We ran DFT (r2SCAN) on MnPd3Zn4 (P4/mmm) and found that its net spin moment is 0.4 μ_B/atom.